With PBEsol, we obtain for the band of the bend of CH bonded to two C and Ir (mixed with the C-C stretch of CH bonded to two C and Ir; the 4th highest in wavenumber of 6 such; one mode per cell) at the reacting site after the step RuCp2 → Ru(C5H5)* + C5H5* on Ir(111), with a quarter layer of O in fcc hollows (2×2) (1.0 nm² cell) (remark: such values missed their lab check in r2SCAN+rVV10; the product may have lower forms) an ω_harm of 1044 cm^-1.